Simulation summary

CuNb2Te4 [P3m1] | r²SCAN+rVV10 | ε_2 at 3 eV excluding the intraband (Drude) term: 11 | ε_2 at 5 eV excluding the intraband (Drude) term: 8.4
B1 Ir2 Pd1 Sc1 [P4/mmm] | r2SCAN | ε_2 at 3 eV excluding the intraband (Drude) term: 22 | ε_2 at 5 eV excluding the intraband (Drude) term: 9.3
Bi1 C1 Ti2 [Pmmn] | r²SCAN+rVV10 | ε_2 at 3 eV excluding the intraband (Drude) term: 16 | ε_2 at 5 eV excluding the intraband (Drude) term: 10
K2NaMgF6 [Fm-3m] | r2SCAN | ε_2 at 3 eV excluding the intraband (Drude) term: 0.00 | ε_2 at 5 eV excluding the intraband (Drude) term: 0.00
Ga2 Sc1 Sr1 Zn2 [P-3m1] | r2SCAN | ε_2 at 0.5 eV excluding the intraband (Drude) term: 22 | ε_2 at 0.75 eV excluding the intraband (Drude) term: 12 | ε_2 at 1 eV excluding the intraband (Drude) term: 14 | ε_2 at 1.25 eV excluding the intraband (Drude) term: 16 | ε_2 at 1.5 eV excluding the intraband (Drude) term: 20 | ε_2 at 2 eV excluding the intraband (Drude) term: 22
Co3 Sc2 Sn1 [P63/mmc] | r2SCAN | ε_2 at 0.5 eV excluding the intraband (Drude) term: 46 | ε_2 at 0.75 eV excluding the intraband (Drude) term: 43 | ε_2 at 1 eV excluding the intraband (Drude) term: 44 | ε_2 at 1.25 eV excluding the intraband (Drude) term: 35 | ε_2 at 1.5 eV excluding the intraband (Drude) term: 27 | ε_2 at 2 eV excluding the intraband (Drude) term: 22
B1 Rh2 Y1 [Cmcm] | r2SCAN | ε_2 at 0.5 eV excluding the intraband (Drude) term: 51 | ε_2 at 0.75 eV excluding the intraband (Drude) term: 61 | ε_2 at 1 eV excluding the intraband (Drude) term: 36 | ε_2 at 1.25 eV excluding the intraband (Drude) term: 28 | ε_2 at 1.5 eV excluding the intraband (Drude) term: 26 | ε_2 at 2 eV excluding the intraband (Drude) term: 22
Nb5 Pd1 Rh6 [Immm] | r2SCAN | ε_2 at 0.5 eV excluding the intraband (Drude) term: 112 | ε_2 at 0.75 eV excluding the intraband (Drude) term: 90 | ε_2 at 1 eV excluding the intraband (Drude) term: 63 | ε_2 at 1.25 eV excluding the intraband (Drude) term: 48 | ε_2 at 1.5 eV excluding the intraband (Drude) term: 43 | ε_2 at 2 eV excluding the intraband (Drude) term: 33
Co1 Ga1 Ni1 V1 [I-4m2] | r2SCAN | ε_2 at 3 eV excluding the intraband (Drude) term: 29 | ε_2 at 5 eV excluding the intraband (Drude) term: 8.0
Pd4 Pt4 Rh1 [I4/mmm] | r2SCAN | ε_2 at 3 eV excluding the intraband (Drude) term: 12 | ε_2 at 5 eV excluding the intraband (Drude) term: 4.4
Nb3 Ta4 W1 [Pmna] | r2SCAN | ε_2 at 3 eV excluding the intraband (Drude) term: 19 | ε_2 at 5 eV excluding the intraband (Drude) term: 19
B2 Nb5 Sn1 [I4/mcm] | r2SCAN | ε_2 at 0.5 eV excluding the intraband (Drude) term: 50 | ε_2 at 0.75 eV excluding the intraband (Drude) term: 48 | ε_2 at 1 eV excluding the intraband (Drude) term: 38 | ε_2 at 1.25 eV excluding the intraband (Drude) term: 32 | ε_2 at 1.5 eV excluding the intraband (Drude) term: 31 | ε_2 at 2 eV excluding the intraband (Drude) term: 22
Hf1 Si4 Zr3 [Pm] | r2SCAN | ε_2 at 3 eV excluding the intraband (Drude) term: 15 | ε_2 at 5 eV excluding the intraband (Drude) term: 11
Al8 Hf3 Ta1 [R3m] | r2SCAN | ε_2 at 0.5 eV excluding the intraband (Drude) term: 60 | ε_2 at 0.75 eV excluding the intraband (Drude) term: 41 | ε_2 at 1 eV excluding the intraband (Drude) term: 34 | ε_2 at 1.25 eV excluding the intraband (Drude) term: 28 | ε_2 at 1.5 eV excluding the intraband (Drude) term: 26 | ε_2 at 2 eV excluding the intraband (Drude) term: 29
Ag5 Al5 La2 [Pmmm] | r2SCAN | ε_2 at 3 eV excluding the intraband (Drude) term: 13 | ε_2 at 5 eV excluding the intraband (Drude) term: 6.7
Ge3 Pd2 Sr3 [Cmcm] | r2SCAN | ε_2 at 3 eV excluding the intraband (Drude) term: 7.2 | ε_2 at 5 eV excluding the intraband (Drude) term: 5.4